Simulation summary

| crystal | case | method | remark | result |
|---|---|---|---|---|
| gaseous WF5(SH) | name: pentafluoro(sulfanyl)tungsten | binary-encounter-Bethe (BEB) theory on Hartree-Fock orbitals with an ωB97M-V threshold | not checked against measurements; Hartree-Fock's electronic state may differ from DFT's | peak total electron-impact ionization cross section 10.9 Å²; electron energy at the peak of the ionization cross section 107 eV |
| gaseous RhF(OH) | name: fluoro(hydroxo)rhodium | binary-encounter-Bethe (BEB) theory on Hartree-Fock orbitals with an ωB97M-V threshold | not checked against measurements; Hartree-Fock's electronic state may differ from DFT's | peak total electron-impact ionization cross section 7.24 Å²; electron energy at the peak of the ionization cross section 100 eV |
| gaseous Si(tBu)F2 | name: (tert-butyl)difluorosilicon | binary-encounter-Bethe (BEB) theory on Hartree-Fock orbitals with an ωB97M-V threshold | not checked against measurements | peak total electron-impact ionization cross section 14.4 Å²; electron energy at the peak of the ionization cross section 83 eV |
| gaseous GeF3Br | name: bromotrifluorogermane | binary-encounter-Bethe (BEB) theory on Hartree-Fock orbitals with an ωB97M-V threshold | not checked against measurements | peak total electron-impact ionization cross section 8.33 Å²; electron energy at the peak of the ionization cross section 92 eV |
| gaseous Zn(NH2)2 | name: diamidozinc | binary-encounter-Bethe (BEB) theory on Hartree-Fock orbitals with an ωB97M-V threshold | not checked against measurements | peak total electron-impact ionization cross section 8.04 Å²; electron energy at the peak of the ionization cross section 84 eV |
| gaseous CFCl2Br | name: bromodichlorofluoromethane | binary-encounter-Bethe (BEB) theory on Hartree-Fock orbitals with an ωB97M-V threshold | not checked against measurements | peak total electron-impact ionization cross section 11.7 Å²; electron energy at the peak of the ionization cross section 77 eV |
| gaseous H2S | name: hydrogen sulfide | binary-encounter-Bethe (BEB) theory on Hartree-Fock orbitals with an ωB97M-V threshold | - | peak total electron-impact ionization cross section 4.49 Å² |
| gaseous TiCl2(OH) | name: dichloro(hydroxo)titanium | binary-encounter-Bethe (BEB) theory on Hartree-Fock orbitals with an ωB97M-V threshold | not checked against measurements; Hartree-Fock's electronic state may differ from DFT's | peak total electron-impact ionization cross section 11.6 Å²; electron energy at the peak of the ionization cross section 74 eV |
| gaseous Sn(nBu)Cl3 | name: butyltrichlorotin | binary-encounter-Bethe (BEB) theory on Hartree-Fock orbitals with an ωB97M-V threshold | not checked against measurements | peak total electron-impact ionization cross section 22.3 Å²; electron energy at the peak of the ionization cross section 72 eV |
| gaseous Mo(CO)2(N2) | name: dicarbonyl(dinitrogen)molybdenum | binary-encounter-Bethe (BEB) theory on Hartree-Fock orbitals with an ωB97M-V threshold | not checked against measurements; Hartree-Fock's electronic state may differ from DFT's | peak total electron-impact ionization cross section 14.5 Å²; electron energy at the peak of the ionization cross section 82 eV |
| gaseous SnCl4(NH3) | name: amminetetrachlorotin | binary-encounter-Bethe (BEB) theory on Hartree-Fock orbitals with an ωB97M-V threshold | not checked against measurements | peak total electron-impact ionization cross section 18.3 Å²; electron energy at the peak of the ionization cross section 70 eV |
| gaseous WOF4 | name: tetrafluorooxotungsten | binary-encounter-Bethe (BEB) theory on Hartree-Fock orbitals with an ωB97M-V threshold | not checked against measurements; Hartree-Fock's electronic state may differ from DFT's | peak total electron-impact ionization cross section 8.11 Å²; electron energy at the peak of the ionization cross section 122 eV |
| gaseous Sn(CH2Ph)Cl3 | name: (benzyl)trichlorotin | binary-encounter-Bethe (BEB) theory on Hartree-Fock orbitals with an ωB97M-V threshold | not checked against measurements | peak total electron-impact ionization cross section 26.5 Å²; electron energy at the peak of the ionization cross section 72 eV |
| gaseous NH3 | name: ammonia | binary-encounter-Bethe (BEB) theory on Hartree-Fock orbitals with an ωB97M-V threshold | not checked against measurements | peak total electron-impact ionization cross section 3.08 Å²; electron energy at the peak of the ionization cross section 80 eV |
| gaseous MoO2(OEt) | name: ethoxodioxomolybdenum | binary-encounter-Bethe (BEB) theory on Hartree-Fock orbitals with an ωB97M-V threshold | not checked against measurements; Hartree-Fock's electronic state may differ from DFT's | peak total electron-impact ionization cross section 12.7 Å²; electron energy at the peak of the ionization cross section 90 eV |
| gaseous Fe(CO)2(NO) | name: dicarbonyl(nitrosyl)iron | binary-encounter-Bethe (BEB) theory on Hartree-Fock orbitals with an ωB97M-V threshold | not checked against measurements; its ionization threshold is unsure; Hartree-Fock's electronic state may differ from DFT's; spin-contaminated | peak total electron-impact ionization cross section 10.4 Å²; electron energy at the peak of the ionization cross section 102 eV |
| gaseous GaMe2(NiPr2) | name: (diisopropylamido)dimethylgallium | binary-encounter-Bethe (BEB) theory on Hartree-Fock orbitals with an ωB97M-V threshold | not checked against measurements | peak total electron-impact ionization cross section 27.0 Å²; electron energy at the peak of the ionization cross section 76 eV |
| gaseous WOBr2 | name: dibromooxotungsten | binary-encounter-Bethe (BEB) theory on Hartree-Fock orbitals with an ωB97M-V threshold | not checked against measurements; Hartree-Fock's electronic state may differ from DFT's; a ground state's spin is unsure | peak total electron-impact ionization cross section 12.7 Å²; electron energy at the peak of the ionization cross section 70 eV |
| gaseous ZnMe(OCH2CF3) | name: methyl(2,2,2-trifluoroethoxo)zinc | binary-encounter-Bethe (BEB) theory on Hartree-Fock orbitals with an ωB97M-V threshold | not checked against measurements | peak total electron-impact ionization cross section 13.1 Å²; electron energy at the peak of the ionization cross section 101 eV |
| gaseous MoHF5 | name: pentafluorohydridomolybdenum | binary-encounter-Bethe (BEB) theory on Hartree-Fock orbitals with an ωB97M-V threshold | not checked against measurements; Hartree-Fock's electronic state may differ from DFT's | peak total electron-impact ionization cross section 8.29 Å²; electron energy at the peak of the ionization cross section 124 eV |
| gaseous CoMe(CO)3 | name: tricarbonyl(methyl)cobalt | binary-encounter-Bethe (BEB) theory on Hartree-Fock orbitals with an ωB97M-V threshold | not checked against measurements; its ionization threshold is unsure; Hartree-Fock's electronic state may differ from DFT's; a ground state's spin is unsure | peak total electron-impact ionization cross section 13.9 Å²; electron energy at the peak of the ionization cross section 97 eV |
| gaseous MgCpBr | name: bromo(cyclopentadienyl)magnesium | binary-encounter-Bethe (BEB) theory on Hartree-Fock orbitals with an ωB97M-V threshold | not checked against measurements | peak total electron-impact ionization cross section 17.0 Å²; electron energy at the peak of the ionization cross section 66 eV |
| gaseous SiBrI | name: bromoiodosilylene | binary-encounter-Bethe (BEB) theory on Hartree-Fock orbitals with an ωB97M-V threshold | not checked against measurements | peak total electron-impact ionization cross section 12.7 Å²; electron energy at the peak of the ionization cross section 56 eV |
| gaseous Al(iPr)2 | name: diisopropylaluminium | binary-encounter-Bethe (BEB) theory on Hartree-Fock orbitals with an ωB97M-V threshold | not checked against measurements | peak total electron-impact ionization cross section 20.1 Å²; electron energy at the peak of the ionization cross section 68 eV |